Mg₄ZnS₄Se [R3m]
functional: AM05
hole mass (harmonic mean over directions): 0.441 m_e

BaSrPtO3 [C2/m]
functional: DFT (r2SCAN)
hole mass (harmonic mean over directions): 1.674 m_e

Sc₂InAlN₄ [P2/m]
functional: DFT (LDA)
remark: doubtful
hole mass (harmonic mean over directions): 0.826 m_e

Cd6TiO8 [Fm-3m]
functional: DFT (r2SCAN)
hole mass (harmonic mean over directions): 0.874 m_e

FrCsTiCl₆ [F4̄3m]
functional: BEEF-vdW
remark: doubtful
hole mass (harmonic mean over directions): 2.952 m_e

Ba₃Ga₃Ge₂SbO₁₄ [P321]
functional: DFT (PBEsol)
remark: doubtful
hole mass (harmonic mean over directions): 5.045 m_e

Sc2SSe2 [R-3m]
functional: DFT (r2SCAN)
hole mass (harmonic mean over directions): 0.721 m_e

Zn2Ga3AlO8 [R-3m]
functional: DFT (LDA)
hole mass (harmonic mean over directions): 1.845 m_e

Au₃VSe₄ [P4̄3m]
functional: TASK
hole mass (harmonic mean over directions): 0.428 m_e

K2Li2SnTe4 [C222]
functional: DFT (PBEsol)
hole mass (harmonic mean over directions): 0.763 m_e
shear modulus (Hill average): 3.95 GPa
Young's modulus (Hill average): 10.68 GPa
Poisson's ratio (Hill average): 0.353
longitudinal speed of sound in a polycrystal: 2.093 km/s

MgAg₂GeS₄ [I4̄2m]
functional: DFT (r2SCAN)
hole mass (harmonic mean over directions): 0.529 m_e

RbCdInF₆ [P312]
functional: DFT (PBEsol)
remark: doubtful: two programs disagree under PBEsol
hole mass (harmonic mean over directions): 7.035 m_e

Ba₃SrCaO₅ [Cm]
functional: hybrid DFT (HSE06)
remark: doubtful
hole mass (harmonic mean over directions): 0.952 m_e

LiTiPdGa [F4̄3m]
functional: TPSS
hole mass (harmonic mean over directions): 1.026 m_e

InAl4Sb5 [Imm2]
functional: AK13
hole mass (harmonic mean over directions): 0.265 m_e

NaC₂N₂Br [C2/m]
functional: DFT (PBEsol)
remark: doubtful
hole mass (harmonic mean over directions): 1.554 m_e

Ba₂AgP [R3m]
functional: DFT (PBEsol)
remark: doubtful
hole mass (harmonic mean over directions): 0.900 m_e

LuRhF6 [R-3]
functional: rev-vdW-DF2
remark: doubtful
hole mass (harmonic mean over directions): 4.152 m_e

BaMg₂SeS₂ [Immm]
functional: DFT (r2SCAN)
hole mass (harmonic mean over directions): 0.495 m_e

Cd₂Mg₂SeTe₃ [P3m1]
functional: r²SCAN+rVV10
hole mass (harmonic mean over directions): 0.360 m_e

LiTiRhPb [F-43m]
functional: WC
remark: doubtful
hole mass (harmonic mean over directions): 0.964 m_e

RbCuZnSe₂ [Cmme]
functional: DFT (LDA)
remark: doubtful
hole mass (harmonic mean over directions): 0.956 m_e

Be₂SnSiAs₄ [I4̄]
functional: r²SCAN+rVV10
hole mass (harmonic mean over directions): 0.203 m_e

Sc₂GaCu₃O₆ [C2/m]
functional: DFT (PBEsol)
remark: doubtful: it relaxed to a cell whose proportions differ from the given one's by over 8%
hole mass (harmonic mean over directions): 2.779 m_e
shear modulus (Hill average): 48.17 GPa
Young's modulus (Hill average): 130.7 GPa
highest zone-centre vibration of the computed cell: 692.6 cm⁻¹
energy of mixing from ScCuO2 and GaCuO2 in the R-3m structure: 27.69 meV/atom
Poisson's ratio (Hill average): 0.357

YScIn2N4 [R-3m]
functional: SCAN+rVV10
hole mass (harmonic mean over directions): 0.425 m_e

Mg2CdZnTe4 [Cm]
functional: DFT (PBEsol)
hole mass (harmonic mean over directions): 0.357 m_e
shear modulus (Hill average): 13.82 GPa
Young's modulus (Hill average): 37.18 GPa
highest zone-centre vibration of the computed cell: 263.6 cm⁻¹
energy of mixing from Cd3ZnTe4 and Mg3ZnTe4 in the Cm structure: 1.130 meV/atom
Poisson's ratio (Hill average): 0.345

Ba2Bi2S5 [C2/m]
functional: DFT (PBEsol)
remark: doubtful
hole mass (harmonic mean over directions): 0.376 m_e

Li₂TlPO₄ [I4̄2m]
functional: AM05
remark: doubtful
hole mass (harmonic mean over directions): 0.885 m_e

Li₂PbGeS₃Se [Cm]
functional: LAK
hole mass (harmonic mean over directions): 0.577 m_e

ZnScAlSe₃Te [P1]
functional: WC
hole mass (harmonic mean over directions): 0.905 m_e

Ga₄TeSeS₂ [R3m]
functional: vdW-DF3-opt2
remark: doubtful: the gap is so narrow that the bands may be inverted
hole mass (harmonic mean over directions): 0.240 m_e

CaZn₅O₆ [P31m]
functional: DFT (PBEsol)
hole mass (harmonic mean over directions): 0.719 m_e
shear modulus (Hill average): 33.91 GPa
Young's modulus (Hill average): 93.60 GPa
elastic constant C11: 179.9 GPa
elastic constant C12: 114.5 GPa